First-principles data

crystal; system; functional; remark; surface energy per unit area (mean of both faces, relative to the equally strained crystal) [J/m2]; ΔE vs. unstrained bulk m-phase (P21/c) [meV per cation]; unsigned vacuum potential jump ΔV_vac between opposite faces [eV]
a free-standing (100) film of 6 cation layers cut from non-polar orthorhombic (Pbcn) Hf0.5Zr0.5O2; indexed on a 4.9 × 5.7 × 5.2 Å cell, Hf and Zr in alternate planes, at -3% biaxial strain, bare; PBEsol on r2SCAN+rVV10 geometries; "not checked against measurements; it may have no barrier to the lower form; only metastable"; 1.91; 723.0; 0.27